Simulation summary

When an O atom (in C2H7HfO3; bonded to C and Hf; accepting an H bond from O; one of 2 alike) of the adsorbed product of the step O-Hf(OMe)3* + H2O → O-Hf(OH)(OMe)2* + MeOH (earlier: Hf(OMe)4 monomer binds at O-H and loses OMe as MeOH) on α-cristobalite SiO2 (101) with silanol number αOH = 4.9 nm⁻² (single silanols) (adsorbed at an areal density of 0.61/nm²) is calculated with r2SCAN on r2SCAN+rVV10 geometries (remark: the product may have lower forms), the ground-state Bader charge of O is -1.22 e, the O Bader charge (core-hole state, incl. hole charge) is -0.70 e, the Bader electron gain ΔN of the adsorbate in response to core ionization (overestimates the transferred charge) is 0.15 and the initial-state O 1s CLS range over like atoms (max − min) is 0.06 eV. When Cd on C's site in C [Fd-3m] (charge +1, 3 unpaired electrons) is calculated with PBEsol (remark: its small supercell probably lowers the symmetry; from a small supercell, whose images affect the defect strongly), the Cd self-force constant along the softest principal axis is 35.9 eV/Å², the middle eigenvalue of the on-site force-constant matrix of Cd is 36.4 eV/Å² and the on-site spring constant k_max of cadmium in the direction of greatest stiffness is 36.4 eV/Å². When a Zn atom (bonded to 5 O; 3.70 Å from the defect) at an O vacancy (charge +2; the missing O was bonded to 1 In and 2 Ga; nearest metals In at 2.0 Å, Ga at 2.7 Å, Ga at 3.0 Å, Ga at 3.2 Å and Ga at 3.7 Å) in low-density a-InGaZnO4 (ρ = 4.75 g/cm³) is calculated with r2SCAN (remark: such values missed their lab check; a learned potential made the glass; includes a lasting rearrangement of the glass), the nuclear quadrupole coupling constant C_Q of ⁶⁷Zn is 36.5 MHz and the EFG asymmetry parameter η is 0.26. When a substitutional Zn atom in diamond cubic Si (net magnetization 1 μB (q = -1), 0 μB (q = -2)) is calculated with HISS + one-dimensional multiphonon theory with HSE06 coupling (remark: this level is far from its measurements; from an extrapolated curve; other routes probably dominate; such values missed their lab check badly, and real capture can be far faster), the hole capture cross-section σp at room temperature via direct multiphonon emission, defect charge q = -2 before capture is 4.2e-20 cm². We ran one-shot HSE06 on r2SCAN+rVV10 orbitals and geometries on an unsupported (110) thin film of polar orthorhombic HfO2 (space group Pmn21) with a thickness of 4 metal-atom layers (orientation given in the axes of a 3.4 × 5.1 × 3.8 Å cell, both faces clean) (remark: not checked against measurements; the k-mesh can miss a band edge) and found that its χ (bulk CBM, two-surface average) is 2.42 eV. When the initial uptake of (benzene)(1,3-cyclohexadiene)ruthenium after the inhibitor bis(dimethylamino)dimethylsilane (100 Pa; a full layer wherever it stays) on clean TiN(100) vs. amorphous Si3N4 (4.3 NH2/nm², 4.3 NH/nm²) (precursor partial pressure 10 Pa) is calculated with transition-state theory on optB88-vdW//r2SCAN+rVV10 (no better than guessing on published processes) (remark: r2SCAN+rVV10 missed its lab check on sticking probabilities; first steps on ideal surfaces, not a film's selectivity; one patch of a glass that a learned potential made; the limits are for a further step that takes 1 s or no time; the slab has a lower form; this approach missed its lab check on selectivity; uptake on Si3N4 may be too low; uptake on TiN(100) is rough), the lower limit of log10 of the uptake rate on TiN(100) over that on Si3N4 at 150 °C is -4.0, the lower limit of log10 of the uptake rate on TiN(100) over that on Si3N4 at 250 °C is -3.4, the lower limit of log10 of the uptake rate on TiN(100) over that on Si3N4 at 350 °C is 9.5, the upper limit of the base-10 logarithm of the uptake rate on TiN(100) relative to Si3N4 at 150 °C is 1.4, the upper limit of the base-10 logarithm of the uptake rate on TiN(100) relative to Si3N4 at 250 °C is 3.7 and the upper limit of the base-10 logarithm of the uptake rate on TiN(100) relative to Si3N4 at 350 °C is 16.9. We ran rev-vdW-DF2 on the reaction Ru(acac)3(g) + 2 AlH3(N(CH3)3)(g) → Ru(s) + 2 AlH2(acac)(g) + Hacac(g) + 2 N(CH3)3(g) + 1/2 H2(g) (Hacac: acetylacetone (enol), acac: acetylacetonate) (remark: this method missed its lab check, putting depositions too far uphill) and found that its electronic contribution to the reaction energy is -3.26 eV, its ΔG at 200 °C with each gas at 1 bar is -5.26 eV, its ΔG at 300 °C with each gas at 1 bar is -5.65 eV and its ΔG at 400 °C with each gas at 1 bar is -6.04 eV. We ran r2SCAN on interstitial H paired with substitutional P on the Si site in 4H-CSi (4H polytype, charge 0, Cs symmetry, local vibrational mode: the 5th highest of 5, mostly of atoms other than the defect's H and P, in a phonon gap) and found that its kinetic energy distribution (KED) fraction for one carbon atom 1.98 Å from the defect's phosphorus is 0.61, its normalised kinetic energy distribution (KED) weight of the Si atom contributing more to the mode out of 2 nearby is 0.06 and its mode kinetic energy fraction on the smaller contributor of 2 nearby Si atoms is 0.06. We ran r2SCAN on centrosymmetric orthorhombic (Pbcn) HfO2 with Er dopants on 6.25% of the metal sites and dopant-compensating vacancies on 1.56% of the O sites (zero stress, one Hf30Er2O63 special quasirandom structure (SQS)) (remark: not checked against measurements) and found that its total energy difference with respect to the polar Pca2_1 polymorph is 50.0 meV per formula unit. When Cl atom elimination from FeCl(CO) upon gas-phase electron capture to leave the Fe(CO)⁻ anion is calculated with B2GP-PLYP-D3(BJ)//ωB97X-D3(BJ) (remark: not checked against measurements; spin-contaminated), the thermochemical threshold at 0 K is 3.68 eV. We ran PBE0-D3(BJ) on the gas-phase reaction GaH2(SH) → GaH + H2S (remark: not checked against measurements) and found that its enthalpy of activation, ΔH‡, at T = 298 K for one step is 220.2 kJ/mol and its one-step entropy change on activation at 298 K and 1 bar is 14 J/(mol K). When RuAl intermetallic [Pm-3m, cubic] (under [110] uniaxial tensile stress) is calculated with r2SCAN (remark: run without spin, though a magnetic state lies lower at the highest stress), the true stress in tension at 15% strain is 32.3 GPa. When the etch step *Ga + *OH + HBr(g) → *Ga-Br + H2O(g) (HBr turning OH into H2O) on GaAs(110), with one OH on each top Ga and one H on each top As (periodic surface cell, 1.35 nm² in area) is calculated with r2SCAN+rVV10 (remark: the saddle covers only a later part of the step; the surface is metastable, as it has a lower form), the transition-state Bader charge of the reacting Ga atom is 1.09 e, the transition-state Bader charge of the reacting O atom is -1.29 e, the transition-state Bader charge of the reacting Br atom is -0.70 e and the transition-state Bader charge of the reacting H atom is 0.62 e. We ran a collision-limit estimate on ωB97M-V//PBE0-D3(BJ) on the gas-phase reaction Be(OH)2 → Be(OH) + OH (remark: not checked against measurements) and found that its maximum possible log10 k∞ at 200 °C, k∞ in s⁻¹ is -46.8, its maximum possible log10 k∞ at 300 °C, k∞ in s⁻¹ is -35.6 and its maximum possible log10 k∞ at 400 °C, k∞ in s⁻¹ is -27.8. When a Ga atom (bonded to 4 O; to 5 O without the defect; 3.86 Å from the defect) at an O vacancy holding one H (charge +1; as H on metal; the missing O was bonded to 3 Ga; nearest metals Ga at 1.7 Å, Ga at 1.9 Å, Ga at 2.1 Å, Ga at 3.3 Å and Ga at 3.4 Å) in amorphous Ga2O3 is calculated with LAK on r2SCAN geometries (remark: such values missed their lab check; a learned potential made the glass), the ⁷¹Ga QCC (C_Q) is -27.3 MHz. When gaseous GeCl(NMe2)⁺ (doublet, cation of: chloro(dimethylamido)germanium) is calculated with ωB97X-D3(BJ), the Hirshfeld atomic charge of Ge is 0.58 e, the Hirshfeld atomic charge of Cl is -0.05 e, the Hirshfeld group charge q(NMe₂) is 0.47 e, the Hirshfeld spin population on the Ge atom is 0.04, the Hirshfeld spin population on the Cl atom is 0.01 and the Hirshfeld spin on the dimethylamide ligand is 0.95. We ran r2SCAN-D4/SMD//B3LYP-D4 on the aqueous cleavage of the Si-F bond of Si(OSiH3)3-F (a cluster model of fluorinated SiO2) by OH⁻ (3 additional explicit water molecules, 1 M etchant, associative mechanism) (remark: this method missed its lab check; no saddle was found, so a constrained structure stands in for it) and found that its activation free energy from the separated reactants to the first transition state (Si–O bond formation) at 25 °C is 40.4 kJ/mol. We ran rev-vdW-DF2 on an ordered monolayer of the carboxylic acid C19H38O2 (R-COOH → RCOO* + ½ H2, R = octadecyl) on unmodified tantalum (110) (3.72 molecules/nm², 2 per cell) (remark: this kind of calculation missed its lab check; such tilts were far too large; a carboxylate has bent over, and binds through its carbon too) and found that its average inclination of the tails to the substrate normal is 49.5 °. When the reaction Al(C2H5)F* → Al(C2H5)* + F* on Al/Ni-terminated NiAl(110) is calculated with optB88-vdW//rev-vdW-DF2 (remark: the same calculation in rev-vdW-DF2 missed its lab check; the top lies below the separated reactants or products), the reaction barrier measured from the adsorbed reactant is 0.70 eV. When polar orthorhombic Pca2₁ HfO2 with Y on an Hf site paired with a vacant O site at the 180° domain wall on (100) (tetragonal order retained and polar layers in registry across the DW, defect charge +1, sites (0, 0, 0) and (0.25, -0.25, 0.25) of the nonpolar reference cell, O site coordination 3, 1 pair/51 Å² of DW, DW propagation by intra-tetrahedral O displacement) is calculated with HSE06 on r2SCAN+rVV10 geometries (remark: not checked against measurements; the defect changes its form as the wall passes; a layer can be half reversed, so the wall's places are only nominal; the wall slides freely from some places; the fixed cell favours places midway through a step; depends on the cell's width; uncorrected for its images' field, which can attract the wall), the overall energy barrier for the domain wall to pass the defect, easier direction is 0.758 eV and the overall DW propagation barrier across the defect site (harder direction) is 0.875 eV. We ran r2SCAN+rVV10 on P42/nmc ZrO2 containing 6.25 cation% Si and non-compensating O vacancies on 3.12% of the O sublattice (zero stress, one Zr30Si2O62 special quasirandom structure (SQS)) (remark: this method missed its lab check) and found that its one third of the trace of the static dielectric tensor at fixed strain is 39.2, its minimum principal static dielectric constant (clamped, constant strain) is 24.1, its intermediate principal low-frequency dielectric constant at constant strain, ionic plus electronic is 42.6 and its largest principal static dielectric constant at fixed strain is 50.8. When the dissociation of adsorbed CH3C into adsorbed CH2C and H on the Al/Rh-terminated RhAl(110) surface is calculated with optB88-vdW//rev-vdW-DF2 (remark: the same calculation in rev-vdW-DF2 missed its lab check), the reaction barrier measured from the adsorbed reactant is 0.64 eV. When a single N-for-O substitution in an amorphous oxide with cation composition In:Ga:Zn = 10:1:1 (O site initially coordinated by four In (2.09, 2.15, 2.26, 2.42 Å), Fermi level at the CBM, chemical potentials from ½N2 and ½O2) is calculated with HSE06 (remark: a learned potential made the glass; not checked against measurements, and a related check on crystals missed; one site in one model), the energy of formation for charge state -1 is 4.00 eV. We ran r2SCAN on manganese at the coincidence-lattice interface of rhodium (111) with the oxygen-terminated (0001) face of α-quartz SiO2 (0.81 nm² of interface per solute atom, surface cell ratio 13:4, relative rotation 13.9°, residual SiO2 strain -1.5% / -1.5%) (remark: not checked against measurements; an idealized interface, with no sites tried inside the SiO2; the host has moments that may be an artifact; the fracture surfaces are metastable; the bare oxygen-rich face may have a lower form) and found that its free-surface segregation energy of a solute from a substitutional site in bulk Rh to the Rh fracture surface (negative if bound) is -0.86 eV. When the gas-phase dissociation CuCp(CO) → Cu(CO) + Cp is calculated with PBE0-D3(BJ)//ωB97X-D3(BJ) (remark: not checked against measurements), the bond dissociation energy (BDE) at 0 K is 3.68 eV. We ran optB88-vdW//rev-vdW-DF2 on CH-covered Si-terminated NbSi2(10-12) (slab area 1.53 × 10⁻¹⁴ cm² per cell) (remark: not checked against measurements; the surface itself rearranges) and found that its adsorbate formation energy averaged over the layer, 7.8 nm⁻², with chemical potentials set by CH4(g) and H2(g) is 1.19 eV, its adsorbate formation energy averaged over the layer, 9.8 nm⁻², with chemical potentials set by CH4(g) and H2(g) is 1.27 eV and its adsorbate formation energy averaged over the layer, 10.4 nm⁻², with chemical potentials set by CH4(g) and H2(g) is 1.31 eV. We ran r2SCAN+rVV10 on the band of the scissor of NH2 bonded to Si (3 modes per cell) at the reacting site after the step N-H* + SiMe3(NMe2) → N-SiMe2(NMe2)* + CH4 on β-Si3N4(0001) surface terminated with 6.0 NH2 and 6.0 NH per nm² (computational cell 1.5 nm² in area) (remark: such values missed their lab check in r2SCAN+rVV10; the product may have lower forms) and found that its ω_harm (intensity-weighted mean) is 1528 cm^-1 and its harmonic wavenumber with deuterium substituted for hydrogen is 1140 cm^-1. We ran r2SCAN ΔSCF on r2SCAN+rVV10 geometries on a surface Ir atom (bonded to 9 Ir, and to Ru of the adsorbate; level with the adsorbate-free surface's top heavy atom) beside intact adsorbed RuCp2 on Ir(111) (clean surface) (adsorbed at an areal density of 0.98/nm²) (remark: its lab check passed, but had no case like this; partly dissociated, with a bond stretched by over 18%; at best metastable, as a reacted form is lower) and found that its Ir 4f7/2 BE (vs. EF, one-point calibration to experiment) is 60.39 eV, its ΔEB(Ir 4f7/2) relative to the substrate line is -0.41 eV, its initial-state contribution to the substrate-referenced iridium 4f7/2 binding-energy shift is -0.43 eV and its final-state relaxation term in BE(Ir 4f7/2) − BE(substrate Ir 4f7/2) is 0.02 eV. We ran PBE0-D3(BJ) on gaseous Sr(OMe)2 and found that its permanent dipole moment is 4.07 D, its HOMO eigenvalue is -6.17 eV, its computed HOMO-LUMO energy gap is 4.84 eV, its E_ZPVE is 210.7 kJ/mol, its molar entropy under standard conditions of pressure, 298 K is 400 J/(mol K) and its harmonic wavenumber of the strongest infrared band is 1179 cm^-1. We ran r2SCAN-D4//PBE0-D3(BJ) on the gas-phase reaction [CdCl2]2 → 2 CdCl2 (remark: not checked against measurements) and found that its ΔH_diss(298 K) is 93.6 kJ/mol. When the aqueous cleavage of the Si-Si bond of Si(OSiH3)2(SiH3)-SiH3 (a cluster model of silicon under its native oxide) by water (neat H₂O, direct path not via an adduct, 3 added explicit H₂O) is calculated with ωB97M-V/SMD//B3LYP-D4 (remark: this method missed its lab check; the change with temperature is unreliable), the ΔG‡(80 °C, largest rise from reactants or any earlier minimum) is 99.2 kJ/mol, the log10 of the Eyring rate constant per bond (s⁻¹) in pure water at 80 °C is -1.8, the ΔG‡(160 °C, largest rise from reactants or any earlier minimum) is 112.6 kJ/mol and the log10 of the Eyring rate constant per bond (s⁻¹) in pure water at 160 °C is -0.6. We ran HSE06 on r2SCAN geometries on an O atom (bonded to 2 In and 2 Zn at 1.98 to 2.22 Å) in amorphous In-Ga-Zn oxide (In:Ga:Zn = 4:2:3) (defect-free, quenched sample 4) (remark: such values missed their lab check; a learned potential made the glass) and found that its ¹⁷O C_Q is -3.06 MHz.